| compound | case | method | remark | result |
|---|---|---|---|---|
| 4H-SiC | complex formed by a silicon vacancy defect and interstitial fluorine, 4H polytype, charge -2, spin 1/2, on the quasi-cubic site of Si, about Cs symmetry, nucleus: Si with 4 C at 1.83 to 1.90 Å, 1.83 Å from the atom with the most spin | PBEsol on HSE06 geometries | the isotropic part lacks core polarization | isotropic ²⁹Si hyperfine coupling a 20.6 MHz; axial ²⁹Si hyperfine coupling b (A∥ = a + 2b) 0.72 MHz |
| dissociative electron attachment to gas-phase OsO2Cl2 yielding Cl⁻ and OsO2Cl | - | r2SCAN-D4//ωB97X-D3(BJ) | not checked against measurements | thermochemical threshold energy at 0 K -0.96 eV |
| the gas-phase dissociative electron attachment e⁻ + CaBr → Ca + Br⁻ | - | ωB97M-V//ωB97X-D3(BJ) | not checked against measurements | thermochemical threshold energy at 0 K 0.13 eV |
| InGaZnO4 (R3m) with F on 2.78% of the O sites (1.4×10²¹ cm⁻³) | crystal with Ga and Zn in separate layers, periodic array of neutral dopants, site beside 1 Ga and 3 Zn, at the undoped r2SCAN lattice, site symmetry m, no spin-orbit coupling | TASK on r2SCAN geometries | the same calculation in HSE06 missed its lab check; another form is close in energy, and other methods may prefer it | calculated change in the band gap (undoped host with as many electrons in jellium) -0.034 eV; rise of the absorption edge (undoped host with as many electrons in jellium) 1.243 eV; optical effective mass (undoped host with as many electrons in jellium) 0.473 m_e; unscreened plasma energy (undoped host with as many electrons in jellium) 1.99 eV |
| methylated amorphous SiO2 (a model of SiOCH), with 2.8 Si-CH3 and 1.4 OH per nm² | (dimethylamino)trimethylsilane adsorbed, 1.45 nm² cell, gas at 10 Pa | transition-state theory on optB88-vdW//r2SCAN+rVV10 | not checked against measurements; one patch of a glass that a learned potential made; the slab may have a lower form | log10 of the equilibrium fractional coverage by the intact molecule, ignoring reactions (250 °C) -5.3 |
| one K atom on substrate-free monolayer 1H-MoS2 with an isolated O_S point defect in the top S sublayer | where it lands from above | r2SCAN+rVV10 | this method missed its lab check | height above the sheet's mid-plane 3.53 Å |
| an isolated pair of neutral Co and Ag atoms | lowest electronic state found, relative to the separate atoms | scalar-relativistic Hartree-Fock | not checked against measurements | interaction energy (2.2 Å apart) 0.806 eV |
| the gas-phase dissociative electron attachment e⁻ + CHF2CF2 → C2HF3⁻ + F | parent molecule: 1,1,2,2-tetrafluoroethyl radical | B2GP-PLYP-D3(BJ)//ωB97X-D3(BJ) | not checked against measurements | thermochemical threshold energy at 0 K 3.15 eV |
| gas-phase reaction YCl2(OMe) → YCl2 + OMe | - | a collision-limit estimate on ωB97M-V//PBE0-D3(BJ) | not checked against measurements | log10 of an upper bound on the high-pressure rate constant in s⁻¹ (200 °C) -36.7; log10 of an upper bound on the high-pressure rate constant in s⁻¹ (300 °C) -27.2; log10 of an upper bound on the high-pressure rate constant in s⁻¹ (400 °C) -20.6 |
| gaseous BF3(NHMe2) | name: (dimethylamine)trifluoroboron | ωB97M-V//ωB97X-D3(BJ) | not checked against measurements; unsure, as CCSD(T) disagrees | vertical ionization energy 12.11 eV |
| the gas-phase dissociative ionization e⁻ + HCOOH → HOCO⁺ + H + 2 e⁻ | parent molecule: formic acid | PBE0-D3(BJ)//ωB97X-D3(BJ) | - | thermochemical threshold energy at 0 K 12.19 eV |
| Cl-terminated Ge(111) | reaction GeH4(g) + Cl* → H* + GeH3Cl(g) (exchange with a surface group; the two bonds swap partners) at a surface Ge atom, 1.25 nm² cell | RPBE//r2SCAN+rVV10 | not checked against measurements | adsorption energy before reaction (negative if bound) 0.07 eV; reaction energy (from the separated reactants to the separated products) -0.19 eV; reaction energy (from the separated reactants to the adsorbed products, before desorption) -0.12 eV; desorption energy of the gaseous product -0.08 eV |
| Ge-O bond breaking by HCl(aq) in GeO2 modeled as a Ge(OGeH3)(OH)2-OGeH3 cluster | 3 further explicit waters, etchant at 1 mol/L, its parts already together, associative path | ωB97M-V/SMD//B3LYP-D4 | this method missed its lab check | electronic energy of the reactant complex relative to the separated reactants -54.8 kJ/mol; electronic energy of the first transition state relative to the separated reactants (Ge-Cl forms and H transfer) -42.6 kJ/mol; electronic energy of the intermediate relative to the separated reactants (adduct) -53.4 kJ/mol; electronic energy of the second transition state relative to the separated reactants (Ge-O breaks) -41.9 kJ/mol; electronic energy of the product complex relative to the separated reactants -48.3 kJ/mol |
| Si vacancy with added 2 H near the interface of Si3N4 on Si(001) | 3.8 Å into the Si from interface 1 | HSE06 hybrid DFT | one site in one model | net spin moment (charge state -1) 1 μB; largest Hirshfeld spin of one atom, on Si (charge state -1) 0.32 μB |
| HfO2 in the orthorhombic Pbcn structure with 3.12% Mg on the cation sublattice and 1.56% charge-compensating vacancies on the O sublattice | clamped to the polar phase's (001) plane at -3% biaxial strain, in its own lowest orientation, one quasi-random Hf31MgO63 cell | r2SCAN+rVV10 | - | mean Bader charge of Mg 1.76 e; mean Bader charge of Hf 2.73 e; mean Bader charge of O -1.37 e |
| [MoO2(C2H5O2)(OH)(H2O)](aq) | distorted octahedral, singlet, ligand bound by 1 alcohol O and 1 alcohol OH, protonated at coordinated alcohol O; ligand, in any protonation state: ethylene glycol | ωB97M-V/SMD//B3LYP-D4 with no outer waters | - | intrinsic atomic orbital charge on Mo 1.86 e; intrinsic atomic orbital charge on the ethylene glycol ligand -0.27 e; intrinsic atomic orbital charge on the water ligand 0.10 e; intrinsic atomic orbital charge on the hydroxide ligand -0.43 e; mean intrinsic atomic orbital charge per oxo ligand -0.64 e; intrinsic atomic orbital charge on the most positive H 0.428 e |